Relaxed structures from a DFT study of an adatom of N on free-standing monolayer 1T-SnSe2

They can include metastable forms and reference structures, such as a clean host or a free molecule. Learned potentials proposed many of the starting structures, and made any amorphous part.

A slab (NSe72Sn36, charge +2, net moment 1 μB), relaxed in r2SCAN+rVV10:
109
Lattice="22.8928 0 0 -11.4464 19.8258 0 0 0 19" pbc="T T F"
Se 15.139 4.488 7.309
Se 9.55 14.169 7.306
Se 13.349 1.106 7.44
Se 17.204 1.1 7.435
Se 11.411 4.41 7.443
Se 7.618 10.979 7.44
Se 5.725 14.31 7.438
Se 3.803 17.615 7.432
Se 7.648 17.652 7.434
Se 5.723 1.097 7.513
Se 9.535 1.099 7.481
Se 3.818 4.405 7.508
Se 7.625 4.403 7.479
Se -1.909 7.684 7.547
Se 1.905 7.71 7.513
Se 5.719 7.703 7.479
Se 9.532 7.704 7.455
Se 13.346 7.733 7.463
Se 17.19 7.695 7.51
Se -3.814 11.004 7.519
Se -0.01 11.001 7.508
Se 3.812 11.01 7.48
Se 11.464 10.993 7.461
Se 15.266 11.014 7.511
Se -5.729 14.322 7.518
Se -1.916 14.312 7.502
Se 1.899 14.311 7.474
Se 13.353 14.341 7.506
Se -7.652 17.633 7.544
Se -3.83 17.619 7.507
Se -0.009 17.617 7.475
Se 1.912 1.091 7.568
Se 19.148 4.316 7.608
Se -0.005 4.413 7.569
Se 11.405 17.727 7.605
Se 21.04 1.132 7.691
Sn 16.956 3.424 8.765
Sn 9.537 16.275 8.763
Sn 13.295 3.308 8.995
Sn 11.432 6.614 9.033
Sn 15.236 6.659 9.038
Sn 9.537 9.895 9.031
Sn 3.797 13.204 9.046
Sn 7.606 13.162 8.992
Sn 11.478 13.167 9.034
Sn 1.887 16.508 9.045
Sn 5.684 16.494 9.005
Sn -0.019 19.814 9.048
Sn 3.774 19.803 9.007
Sn 7.56 19.783 9.015
Sn 3.859 0.005 9.129
Sn 1.978 3.343 9.124
Sn 5.75 3.308 9.083
Sn 9.529 3.303 9.056
Sn -3.811 6.628 9.134
Sn 0.028 6.641 9.131
Sn 3.834 6.627 9.082
Sn 7.632 6.607 9.055
Sn -5.717 9.923 9.096
Sn -1.908 9.919 9.107
Sn 1.909 9.921 9.081
Sn 5.719 9.903 9.054
Sn 13.355 9.912 9.073
Sn -7.618 13.215 9.094
Sn -3.813 13.217 9.096
Sn -0.008 13.212 9.076
Sn -9.518 16.513 9.13
Sn -5.716 16.515 9.105
Sn -1.915 16.514 9.076
Sn -3.807 19.82 9.08
Sn 0.11 0.079 9.231
Sn -1.782 3.357 9.231
Se 15.361 2.224 10.525
Se 7.701 15.492 10.522
Se 11.482 2.199 10.623
Se 17.149 5.411 10.582
Se 9.553 5.508 10.627
Se 13.369 5.485 10.586
Se 7.641 8.822 10.626
Se 11.441 8.808 10.628
Se 5.74 12.146 10.62
Se 9.529 12.137 10.583
Se 0.008 15.423 10.647
Se 3.826 15.418 10.615
Se 11.354 15.448 10.579
Se 1.913 18.732 10.616
Se 5.68 18.697 10.592
Se 3.869 2.212 10.693
Se 7.661 2.202 10.657
Se -1.909 5.544 10.748
Se 1.944 5.546 10.693
Se 5.741 5.516 10.652
Se -3.829 8.813 10.696
Se 0.005 8.83 10.689
Se 3.832 8.835 10.656
Se 15.26 8.798 10.661
Se -5.725 12.113 10.678
Se -1.907 12.119 10.675
Se 1.913 12.124 10.651
Se 13.343 12.12 10.659
Se -7.636 15.405 10.693
Se -3.811 15.417 10.674
Se -9.506 18.701 10.746
Se -5.704 18.716 10.688
Se -1.897 18.722 10.651
Se 0.143 2.283 10.793
Se 19.324 1.94 10.975
Se 9.437 19.065 10.974
N 20.654 0.908 11.694

A slab (NSe72Sn36, net moment 1 μB), relaxed in r2SCAN+rVV10:
109
Lattice="22.8928 0 0 -11.4464 19.8258 0 0 0 19" pbc="T T F"
Se 5.72 1.114 7.72
Se 9.542 1.115 7.674
Se 13.356 1.108 7.682
Se 17.174 1.104 7.734
Se 7.604 4.407 7.734
Se 11.433 4.416 7.695
Se 15.257 4.409 7.697
Se 19.078 4.402 7.734
Se -1.894 7.696 7.707
Se 1.912 7.694 7.744
Se 5.713 7.703 7.747
Se 9.523 7.72 7.726
Se 13.339 7.717 7.695
Se 17.165 7.707 7.682
Se -3.802 10.999 7.665
Se 0.018 11.001 7.692
Se 3.827 11.009 7.724
Se 7.633 11.029 7.746
Se 11.432 11.038 7.733
Se 15.253 11.005 7.674
Se -5.706 14.3 7.659
Se -1.887 14.308 7.659
Se 1.929 14.311 7.692
Se 5.74 14.324 7.744
Se 13.342 14.315 7.718
Se -7.588 17.598 7.704
Se -3.79 17.619 7.659
Se 0.021 17.621 7.665
Se 3.835 17.619 7.706
Se 0.015 4.386 7.798
Se 3.78 4.375 7.806
Se 9.548 14.366 7.804
Se 7.656 17.622 7.796
Se 20.996 1.096 7.858
Se 1.843 1.031 7.984
Se 11.478 17.716 7.983
Sn 11.451 -0.002 9.247
Sn -5.719 9.911 9.247
Sn -7.605 13.189 9.249
Sn -3.796 13.203 9.232
Sn -5.678 16.497 9.238
Sn -1.885 16.513 9.232
Sn -3.778 19.818 9.249
Sn 15.238 0.001 9.279
Sn 5.716 3.308 9.349
Sn 9.534 3.31 9.276
Sn 13.342 3.311 9.267
Sn 17.149 3.317 9.302
Sn -3.828 6.63 9.279
Sn -0.003 6.61 9.325
Sn 3.811 6.607 9.34
Sn 7.626 6.61 9.314
Sn 11.438 6.614 9.283
Sn 15.251 6.616 9.267
Sn -1.901 9.908 9.261
Sn 1.913 9.91 9.296
Sn 5.723 9.914 9.316
Sn 9.535 9.918 9.313
Sn 13.348 9.916 9.276
Sn 0.011 13.212 9.253
Sn 3.821 13.216 9.295
Sn 7.631 13.223 9.34
Sn 11.44 13.223 9.348
Sn -9.482 16.45 9.296
Sn 1.916 16.52 9.26
Sn 5.722 16.525 9.324
Sn -7.541 19.813 9.299
Sn 19.017 0.005 9.373
Sn 20.951 3.356 9.374
Sn 1.889 3.302 9.453
Sn 9.532 16.541 9.451
Sn 22.742 0.089 9.604
Se 11.44 2.198 10.836
Se 13.346 5.512 10.847
Se -3.827 8.837 10.84
Se 15.264 8.821 10.836
Se -5.705 12.104 10.821
Se -1.902 12.115 10.826
Se -3.785 15.403 10.812
Se 0.004 15.417 10.826
Se -1.887 18.716 10.821
Se 1.881 18.723 10.839
Se 7.65 2.181 10.86
Se 15.228 2.211 10.855
Se 19.015 2.24 10.921
Se 1.91 5.548 10.947
Se 5.734 5.511 10.913
Se 9.543 5.503 10.868
Se 17.146 5.533 10.855
Se -1.958 5.582 10.902
Se -0.007 8.829 10.87
Se 3.815 8.823 10.894
Se 7.632 8.812 10.891
Se 11.453 8.811 10.867
Se 1.902 12.12 10.858
Se 5.714 12.112 10.893
Se 9.542 12.107 10.912
Se 13.383 12.112 10.859
Se -7.544 15.355 10.857
Se 3.798 15.419 10.869
Se 7.598 15.4 10.945
Se -5.622 18.682 10.858
Se 5.634 18.732 10.901
Se 3.848 2.174 10.955
Se -0.098 2.392 11.05
Se 11.489 15.409 10.953
Se 9.327 18.716 11.048
Se -9.052 18.447 11.242
N -10.563 19.312 11.341

A slab (NSe72Sn36, charge +1), relaxed in r2SCAN+rVV10:
109
Lattice="22.8928 0 0 -11.4464 19.8258 0 0 0 19" pbc="T T F"
Se 13.338 14.17 7.567
Se -7.634 17.63 7.645
Se -3.788 17.618 7.64
Se 9.567 1.135 7.664
Se 13.368 1.117 7.693
Se 17.176 1.116 7.743
Se 5.754 1.161 7.676
Se 11.449 4.427 7.72
Se 15.27 4.418 7.738
Se 13.349 7.709 7.736
Se 11.418 10.991 7.735
Se 15.27 10.981 7.711
Se -5.733 14.31 7.694
Se -1.903 14.299 7.706
Se 1.91 14.297 7.733
Se 0.018 17.615 7.675
Se 3.824 17.616 7.71
Se 7.614 4.427 7.759
Se 19.091 4.413 7.8
Se -1.897 7.697 7.817
Se 5.695 7.69 7.825
Se 9.517 7.709 7.768
Se 17.179 7.707 7.763
Se -3.814 11.002 7.755
Se 0.002 10.989 7.779
Se 3.806 10.989 7.79
Se 7.615 11.002 7.78
Se 5.717 14.307 7.751
Se 9.525 14.333 7.754
Se 7.633 17.62 7.752
Se 20.997 1.111 7.854
Se 0.022 4.389 7.908
Se 3.767 4.372 7.907
Se 1.903 7.684 7.851
Se 11.461 17.722 7.863
Se 1.832 1.094 7.988
Sn 13.345 16.3 8.997
Sn 3.944 0.019 9.174
Sn 7.709 0.002 9.216
Sn 15.278 13.176 9.246
Sn -5.682 16.531 9.226
Sn -1.887 16.516 9.248
Sn 0.026 19.823 9.249
Sn 9.557 3.319 9.291
Sn 13.354 3.311 9.295
Sn 17.152 3.314 9.341
Sn 11.445 6.614 9.323
Sn 15.256 6.614 9.326
Sn 9.523 9.902 9.348
Sn 13.347 9.904 9.302
Sn 17.168 9.91 9.33
Sn -3.801 13.213 9.298
Sn 0.002 13.212 9.318
Sn 3.806 13.211 9.337
Sn 7.607 13.21 9.34
Sn 11.399 13.182 9.296
Sn 1.91 16.517 9.28
Sn 5.708 16.517 9.314
Sn 3.801 19.824 9.287
Sn 19.02 -0.002 9.355
Sn 5.759 3.332 9.365
Sn 20.943 3.341 9.436
Sn -0.01 6.616 9.444
Sn 3.806 6.614 9.449
Sn 7.63 6.617 9.372
Sn 19.063 6.625 9.376
Sn -1.909 9.914 9.364
Sn 1.902 9.912 9.389
Sn 5.711 9.91 9.38
Sn 9.499 16.523 9.365
Sn 22.758 0.059 9.559
Sn 1.885 3.307 9.563
Se 13.363 12.16 10.842
Se -3.825 15.431 10.834
Se 11.524 15.458 10.82
Se -7.709 15.558 10.769
Se -5.581 18.713 10.803
Se -1.877 18.726 10.816
Se 7.657 2.171 10.859
Se 11.443 2.189 10.852
Se 15.234 2.196 10.883
Se 9.552 5.497 10.906
Se 13.346 5.506 10.891
Se 17.14 5.519 10.925
Se -3.842 8.848 10.939
Se 11.454 8.824 10.905
Se 15.245 8.833 10.897
Se -1.918 12.136 10.907
Se 1.897 12.134 10.928
Se 5.714 12.122 10.933
Se 9.541 12.126 10.917
Se -5.75 12.167 10.88
Se -0.011 15.433 10.861
Se 3.8 15.426 10.889
Se 7.61 15.401 10.919
Se 1.894 18.723 10.852
Se 5.66 18.717 10.896
Se 3.867 2.166 11.032
Se 19.02 2.206 10.951
Se -1.954 5.548 11.001
Se 5.745 5.492 10.983
Se -0.014 8.837 10.979
Se 3.815 8.829 10.987
Se 7.635 8.816 10.951
Se 9.374 18.686 10.986
Se -0.096 2.287 11.107
Se 1.907 5.54 11.061
N -10.483 19.242 11.287
Se -8.808 19.135 11.433

A slab (NSe72Sn36, charge +1, net moment 2 μB), relaxed in r2SCAN+rVV10:
109
Lattice="22.8928 0 0 -11.4464 19.8258 0 0 0 19" pbc="T T F"
Se 9.555 1.111 7.641
Se 13.352 1.103 7.645
Se 11.437 4.415 7.65
Se 15.252 4.412 7.643
Se 17.167 7.711 7.645
Se 15.262 10.996 7.643
Se 5.754 1.131 7.669
Se 17.159 1.102 7.668
Se 0.023 4.385 7.75
Se 7.615 4.416 7.69
Se 19.072 4.415 7.668
Se -1.894 7.706 7.681
Se 1.912 7.697 7.724
Se 5.711 7.704 7.717
Se 9.525 7.719 7.683
Se 13.341 7.714 7.65
Se -3.804 11.012 7.664
Se 0.013 11.009 7.694
Se 3.82 11.012 7.713
Se 7.63 11.029 7.718
Se 11.43 11.024 7.692
Se -5.715 14.32 7.674
Se -1.898 14.313 7.679
Se 1.919 14.31 7.695
Se 5.737 14.321 7.725
Se 13.344 14.278 7.672
Se -3.813 17.614 7.673
Se 0.008 17.614 7.663
Se 3.826 17.612 7.682
Se 20.977 1.106 7.752
Se 3.787 4.372 7.773
Se 9.554 14.36 7.775
Se -7.651 17.634 7.808
Se 7.66 17.613 7.751
Se 1.866 1.013 7.972
Se 11.503 17.703 7.975
Sn 7.706 0.003 9.225
Sn 11.464 -0.001 9.227
Sn 15.237 0.002 9.24
Sn 9.549 3.317 9.237
Sn 13.347 3.311 9.224
Sn 17.143 3.32 9.237
Sn -3.829 6.629 9.239
Sn 11.442 6.611 9.241
Sn 15.252 6.612 9.225
Sn -5.713 9.898 9.228
Sn 13.348 9.898 9.238
Sn -3.793 13.199 9.25
Sn 15.297 13.151 9.227
Sn -1.881 16.511 9.249
Sn 19.002 0.012 9.294
Sn 3.991 0.071 9.278
Sn 5.743 3.341 9.308
Sn 20.936 3.364 9.294
Sn -0.007 6.617 9.294
Sn 3.812 6.617 9.315
Sn 7.634 6.619 9.276
Sn -1.901 9.909 9.257
Sn 1.91 9.914 9.29
Sn 5.72 9.915 9.293
Sn 9.531 9.906 9.278
Sn 0.011 13.211 9.27
Sn 3.816 13.215 9.291
Sn 7.622 13.216 9.317
Sn 11.424 13.182 9.311
Sn 13.38 16.334 9.282
Sn -5.67 16.491 9.279
Sn 1.914 16.518 9.258
Sn 5.712 16.523 9.296
Sn 1.89 3.323 9.409
Sn 9.514 16.529 9.412
Sn 22.705 0.109 9.502
Se 7.652 2.189 10.824
Se 11.444 2.203 10.804
Se 15.239 2.212 10.809
Se 19.023 2.235 10.846
Se 9.545 5.504 10.83
Se 13.349 5.51 10.806
Se 17.15 5.523 10.809
Se -3.827 8.821 10.823
Se 11.452 8.807 10.831
Se 15.261 8.814 10.805
Se -5.71 12.094 10.82
Se -1.904 12.11 10.84
Se 13.376 12.104 10.826
Se -3.787 15.404 10.843
Se 0.006 15.42 10.84
Se -1.884 18.724 10.819
Se 1.893 18.73 10.823
Se 3.853 2.184 10.931
Se 1.906 5.539 10.919
Se 5.735 5.516 10.884
Se -1.952 5.559 10.856
Se -0.007 8.819 10.86
Se 3.816 8.819 10.879
Se 7.633 8.81 10.863
Se 1.905 12.117 10.864
Se 5.717 12.111 10.88
Se 9.537 12.101 10.886
Se -7.574 15.335 10.857
Se 3.805 15.423 10.861
Se 7.602 15.406 10.921
Se 11.481 15.397 10.934
Se -5.622 18.718 10.855
Se 5.656 18.737 10.857
Se -0.109 2.343 10.97
Se 9.363 18.75 10.971
N -10.456 19.251 11.182
Se -8.991 18.409 11.359

A slab (NSe72Sn36, charge +1), relaxed in r2SCAN+rVV10:
109
Lattice="22.8928 0 0 -11.4464 19.8258 0 0 0 19" pbc="T T F"
Se 7.72 4.469 7.622
Se 9.558 1.108 7.7
Se 13.38 1.093 7.741
Se 11.46 4.413 7.703
Se 15.245 4.409 7.715
Se 19.024 4.424 7.721
Se -1.894 7.709 7.732
Se 9.524 7.738 7.749
Se 13.335 7.729 7.706
Se 17.145 7.734 7.688
Se -3.799 11.01 7.701
Se 15.242 11.029 7.7
Se -5.708 14.301 7.701
Se -1.864 14.298 7.713
Se -7.599 17.564 7.729
Se -3.767 17.595 7.679
Se 0.055 17.606 7.726
Se 5.664 1.093 7.791
Se 17.193 1.08 7.813
Se -0.003 4.392 7.823
Se 1.919 7.659 7.828
Se 5.689 7.669 7.823
Se 0.036 10.989 7.76
Se 3.829 10.993 7.819
Se 7.616 11.022 7.827
Se 11.419 11.037 7.769
Se 1.953 14.302 7.782
Se 13.322 14.321 7.753
Se 3.87 17.61 7.814
Se 21.001 1.082 7.936
Se 5.749 14.327 7.855
Se 9.534 14.378 7.878
Se 7.683 17.642 7.936
Se 1.846 1.028 7.997
Se 3.729 4.252 7.965
Se 11.472 17.783 8.077
Sn 5.933 3.394 9.121
Sn 9.592 3.301 9.275
Sn 13.35 3.308 9.301
Sn 17.11 3.317 9.328
Sn 20.84 3.386 9.349
Sn 7.648 6.644 9.339
Sn 11.452 6.623 9.293
Sn 15.243 6.627 9.28
Sn 19.032 6.664 9.281
Sn -5.733 9.937 9.271
Sn -1.907 9.912 9.304
Sn 13.349 9.923 9.303
Sn -7.621 13.209 9.285
Sn -3.787 13.201 9.276
Sn 0.022 13.202 9.327
Sn 13.338 16.437 9.347
Sn -5.658 16.483 9.274
Sn -1.861 16.502 9.279
Sn -3.737 19.783 9.266
Sn 0.046 19.807 9.297
Sn -0.038 6.611 9.374
Sn 3.792 6.573 9.442
Sn 1.912 9.897 9.382
Sn 5.716 9.905 9.405
Sn 9.534 9.919 9.366
Sn 3.828 13.209 9.402
Sn 7.635 13.223 9.435
Sn 11.424 13.201 9.388
Sn 1.938 16.51 9.353
Sn -7.537 19.654 9.359
Sn 3.828 19.823 9.369
Sn 19.063 0.024 9.497
Sn 1.712 3.261 9.539
Sn 5.74 16.522 9.454
Sn 9.556 16.543 9.554
Sn -0.076 0.184 9.725
Se 7.587 2.206 10.828
Se 11.425 2.199 10.877
Se 15.205 2.226 10.915
Se 5.746 5.394 10.909
Se 9.539 5.486 10.863
Se 13.339 5.518 10.867
Se 17.132 5.546 10.867
Se -2.018 5.608 10.909
Se -0.017 8.807 10.932
Se 11.456 8.802 10.898
Se 15.258 8.825 10.857
Se -3.853 8.856 10.866
Se -5.722 12.134 10.858
Se -1.905 12.106 10.882
Se 1.901 12.103 10.948
Se 13.384 12.113 10.896
Se -7.566 15.426 10.901
Se -3.774 15.4 10.855
Se 0.007 15.413 10.898
Se -5.528 18.686 10.883
Se -1.845 18.722 10.861
Se 1.916 18.725 10.92
Se 18.956 2.281 10.975
Se 1.885 5.481 11.027
Se 3.814 8.786 10.987
Se 7.631 8.778 10.959
Se 5.72 12.098 10.992
Se 9.541 12.079 10.981
Se 11.486 15.345 11.016
Se 3.805 15.413 10.982
Se 5.698 18.74 11.021
Se -0.339 2.491 11.119
Se 7.624 15.406 11.059
Se 9.518 18.748 11.172
N 1.463 0.1 11.31
Se -9.045 18.291 11.312
Se 2.819 1.424 11.378

A slab (NSe72Sn36, charge +1), relaxed in r2SCAN+rVV10:
109
Lattice="22.8928 0 0 -11.4464 19.8258 0 0 0 19" pbc="T T F"
Se 15.129 4.494 7.228
Se 9.551 14.156 7.229
Se 13.346 1.108 7.347
Se 17.198 1.112 7.298
Se 5.728 14.305 7.347
Se 3.804 17.614 7.319
Se 7.658 17.637 7.3
Se 9.525 1.1 7.419
Se 7.603 4.395 7.443
Se 11.396 4.409 7.376
Se 5.703 7.687 7.441
Se 9.52 7.696 7.401
Se 13.34 7.731 7.394
Se 17.189 7.707 7.431
Se -3.807 11.01 7.437
Se -0.004 11.002 7.436
Se 3.811 11 7.416
Se 7.612 10.965 7.375
Se 11.46 10.987 7.394
Se 15.265 11.014 7.434
Se -5.721 14.325 7.439
Se -1.911 14.315 7.422
Se 1.902 14.31 7.386
Se 13.364 14.334 7.433
Se -3.826 17.622 7.44
Se -0.008 17.619 7.387
Se 5.706 1.094 7.484
Se 21.09 1.158 7.522
Se 3.788 4.386 7.502
Se 19.132 4.359 7.519
Se -1.898 7.693 7.479
Se 1.896 7.694 7.48
Se -7.638 17.635 7.483
Se 11.437 17.689 7.522
Se 1.889 1.071 7.573
Se -0.032 4.4 7.571
Sn 16.973 3.425 8.662
Sn 9.548 16.286 8.664
Sn 7.631 19.823 8.841
Sn 13.304 3.306 8.909
Sn 7.61 13.169 8.909
Sn 1.904 16.516 8.945
Sn 5.71 16.523 8.89
Sn 3.812 19.809 8.89
Sn 9.525 3.299 8.999
Sn 7.622 6.6 9.011
Sn 11.43 6.61 8.968
Sn 15.242 6.657 8.961
Sn -5.716 9.923 9.013
Sn -1.909 9.916 9.031
Sn 1.905 9.917 9.021
Sn 5.714 9.899 8.996
Sn 9.534 9.894 8.967
Sn 13.355 9.91 9.002
Sn -7.616 13.214 9.015
Sn -3.812 13.217 9.011
Sn -0.002 13.215 8.993
Sn 3.806 13.213 8.96
Sn 11.481 13.172 8.962
Sn -5.719 16.514 9.034
Sn -1.908 16.517 8.995
Sn -3.811 19.817 9.025
Sn -0.005 19.815 8.962
Sn 1.938 3.319 9.135
Sn 5.73 3.296 9.059
Sn -3.809 6.623 9.056
Sn 0.002 6.624 9.105
Sn 3.814 6.614 9.057
Sn -9.52 16.516 9.06
Sn -7.614 19.816 9.109
Sn 0.039 0.067 9.224
Sn -1.827 3.3 9.221
Se 15.366 2.227 10.416
Se 7.705 15.493 10.417
Se 11.492 2.197 10.543
Se 17.133 5.416 10.498
Se 13.366 5.483 10.507
Se 9.526 12.133 10.507
Se 5.743 12.154 10.541
Se 3.847 15.436 10.507
Se 11.351 15.43 10.5
Se 1.941 18.739 10.508
Se 5.72 18.72 10.46
Se 7.671 2.195 10.609
Se 5.741 5.515 10.619
Se 9.555 5.506 10.57
Se -3.84 8.824 10.613
Se 0.004 8.849 10.628
Se 3.831 8.846 10.606
Se 7.64 8.823 10.569
Se 11.44 8.805 10.558
Se 15.255 8.799 10.583
Se -5.723 12.112 10.594
Se -1.903 12.126 10.591
Se 1.92 12.14 10.571
Se 13.342 12.111 10.584
Se -7.63 15.387 10.616
Se -3.801 15.414 10.593
Se 0.024 15.43 10.556
Se -5.685 18.705 10.632
Se -1.877 18.718 10.574
Se 3.873 2.202 10.677
Se -1.939 5.593 10.696
Se 1.938 5.554 10.675
Se -9.477 18.65 10.7
Se 0.139 2.281 10.794
Se 19.35 1.959 10.861
Se 9.466 19.08 10.864
N 20.338 0.728 11.772

A slab (NSe72Sn36, charge +2, net moment 1 μB), relaxed in HSE06:
109
Lattice="22.9362 0 0 -11.4681 19.8634 0 0 0 19" pbc="T T F"
Se 15.151 4.503 7.307
Se 9.564 14.179 7.304
Se 3.815 17.652 7.446
Se 1.921 1.094 7.549
Se 5.74 1.1 7.5
Se 9.559 1.104 7.481
Se 13.381 1.112 7.452
Se 17.247 1.101 7.462
Se 3.83 4.419 7.494
Se 7.642 4.415 7.479
Se 11.431 4.422 7.451
Se -1.919 7.699 7.539
Se 1.91 7.731 7.502
Se 5.733 7.721 7.479
Se 9.55 7.721 7.467
Se 13.366 7.749 7.474
Se 17.214 7.71 7.511
Se -3.826 11.025 7.516
Se -0.01 11.025 7.502
Se 3.824 11.036 7.481
Se 7.634 10.998 7.45
Se 11.482 11.01 7.473
Se 15.29 11.034 7.517
Se -5.744 14.347 7.514
Se -1.92 14.34 7.498
Se 1.906 14.342 7.477
Se 5.742 14.344 7.451
Se 13.373 14.363 7.509
Se -7.671 17.663 7.536
Se -3.836 17.653 7.5
Se -0.005 17.653 7.477
Se 7.666 17.697 7.462
Se 19.175 4.315 7.618
Se -0.006 4.427 7.553
Se 11.414 17.759 7.613
Se 21.079 1.135 7.696
Sn 16.968 3.442 8.746
Sn 9.554 16.283 8.743
Sn 9.545 3.31 9.045
Sn 13.313 3.316 8.991
Sn 7.645 6.621 9.047
Sn 11.45 6.627 9.033
Sn 15.26 6.679 9.033
Sn 5.728 9.922 9.045
Sn 9.553 9.912 9.032
Sn 3.803 13.231 9.037
Sn 7.617 13.182 8.99
Sn 11.503 13.186 9.029
Sn 1.891 16.541 9.036
Sn 5.696 16.529 9.01
Sn 3.783 19.842 9.01
Sn 7.582 19.826 9.04
Sn -0.019 19.852 9.037
Sn 3.868 0.007 9.098
Sn 5.762 3.315 9.059
Sn 1.986 3.354 9.091
Sn -3.821 6.641 9.115
Sn 3.841 6.643 9.059
Sn 0.028 6.657 9.102
Sn -5.729 9.943 9.083
Sn -1.913 9.94 9.085
Sn 1.912 9.942 9.06
Sn 13.379 9.931 9.072
Sn -7.633 13.24 9.082
Sn -3.821 13.243 9.076
Sn -0.009 13.238 9.058
Sn -9.538 16.544 9.111
Sn -5.728 16.547 9.082
Sn -1.919 16.547 9.057
Sn -3.813 19.859 9.058
Sn 0.118 0.094 9.208
Sn -1.771 3.364 9.213
Se 15.389 2.239 10.504
Se 7.723 15.519 10.502
Se 11.379 15.471 10.549
Se 3.878 2.217 10.648
Se 7.671 2.205 10.623
Se 11.497 2.203 10.6
Se 17.176 5.429 10.553
Se 5.747 5.525 10.619
Se 9.567 5.517 10.607
Se 13.394 5.497 10.567
Se 1.948 5.56 10.65
Se 7.651 8.837 10.606
Se 11.462 8.825 10.614
Se 15.29 8.82 10.64
Se 3.834 8.851 10.624
Se -5.734 12.139 10.649
Se -1.912 12.143 10.64
Se 1.912 12.145 10.62
Se 13.371 12.143 10.639
Se 5.746 12.166 10.6
Se 9.547 12.162 10.565
Se -3.82 15.448 10.639
Se 3.83 15.445 10.595
Se 0.004 15.452 10.617
Se 5.686 18.732 10.585
Se -5.718 18.753 10.648
Se -1.906 18.757 10.619
Se 1.911 18.768 10.596
Se -1.91 5.553 10.71
Se -3.835 8.83 10.663
Se 0.002 8.846 10.651
Se -7.65 15.439 10.66
Se -9.526 18.743 10.706
Se 0.162 2.299 10.753
Se 19.397 1.941 10.982
Se 9.466 19.138 10.98
N 20.716 0.926 11.696

A slab (NSe72Sn36, charge +1), relaxed in HSE06:
109
Lattice="22.9362 0 0 -11.4681 19.8634 0 0 0 19" pbc="T T F"
Se -7.659 17.52 7.672
Se 5.791 1.222 7.833
Se 13.341 14.166 7.765
Se -3.759 17.634 7.797
Se 9.559 1.123 7.898
Se 13.39 1.107 7.911
Se 15.28 4.408 7.938
Se 13.349 7.704 7.943
Se 17.189 7.713 7.932
Se -3.835 11.023 7.912
Se 0.01 11.017 7.942
Se 15.279 10.985 7.892
Se -5.749 14.324 7.856
Se -1.89 14.321 7.872
Se 1.937 14.327 7.926
Se 0.042 17.645 7.871
Se 3.859 17.647 7.93
Se 17.223 1.098 7.962
Se 1.754 1.204 8.009
Se 0.002 4.435 8.041
Se 7.598 4.411 8.017
Se 11.442 4.413 7.951
Se 19.107 4.413 7.965
Se -1.918 7.727 7.962
Se 1.917 7.718 8.02
Se 9.515 7.7 8.005
Se 3.831 11.016 7.993
Se 7.634 11.018 8.012
Se 11.421 10.988 7.957
Se 5.748 14.336 7.978
Se 9.546 14.352 7.99
Se 7.677 17.652 7.998
Se 21.052 1.085 8.064
Se 3.792 4.407 8.112
Se 5.713 7.704 8.052
Se 11.508 17.743 8.091
Sn -7.609 19.797 8.84
Sn 13.332 16.281 9.203
Sn -3.8 13.226 9.444
Sn 15.303 13.188 9.409
Sn -5.652 16.544 9.366
Sn -1.873 16.532 9.41
Sn -3.74 19.814 9.427
Sn 9.55 3.305 9.522
Sn 13.367 3.304 9.496
Sn 17.179 3.312 9.52
Sn 11.453 6.605 9.536
Sn 15.273 6.612 9.501
Sn 19.086 6.641 9.518
Sn -1.919 9.938 9.501
Sn 13.364 9.903 9.494
Sn 17.191 9.922 9.484
Sn 0.009 13.234 9.474
Sn 3.821 13.237 9.53
Sn 11.408 13.173 9.512
Sn 1.929 16.543 9.469
Sn 5.734 16.547 9.533
Sn 0.035 19.843 9.453
Sn 3.827 19.856 9.492
Sn 19.093 0.001 9.581
Sn 5.723 3.331 9.623
Sn 20.975 3.363 9.575
Sn 3.799 6.647 9.639
Sn 7.628 6.613 9.606
Sn -0.029 6.656 9.573
Sn 1.902 9.939 9.551
Sn 5.721 9.93 9.589
Sn 9.531 9.898 9.569
Sn 7.627 13.231 9.561
Sn 9.534 16.549 9.596
Sn 1.855 3.37 9.692
Sn 22.863 0.083 9.77
Se -7.72 15.591 10.887
Se -5.558 18.679 10.906
Se 11.455 2.175 11.048
Se -1.921 12.147 11.04
Se -5.762 12.182 11.018
Se 13.397 12.163 11.015
Se -3.821 15.424 10.97
Se -0.006 15.447 11.017
Se 11.539 15.436 11.025
Se -1.853 18.73 10.993
Se 1.921 18.747 11.036
Se 7.626 2.137 11.058
Se 15.263 2.197 11.063
Se 19.064 2.231 11.118
Se 9.556 5.489 11.119
Se 13.369 5.504 11.073
Se 17.172 5.529 11.073
Se -1.974 5.581 11.119
Se 11.474 8.823 11.099
Se 15.277 8.836 11.055
Se -3.856 8.867 11.067
Se -0.032 8.865 11.109
Se 5.721 12.146 11.128
Se 9.552 12.123 11.124
Se 1.893 12.155 11.085
Se 7.634 15.431 11.129
Se 3.811 15.451 11.076
Se 5.704 18.753 11.097
Se -0.116 2.352 11.22
Se 5.716 5.504 11.199
Se 1.865 5.591 11.197
Se 7.635 8.821 11.159
Se 3.805 8.859 11.163
Se 9.483 18.737 11.188
N -10.176 19.318 11.232
Se 3.729 2.336 11.328
Se -8.531 19.63 11.305
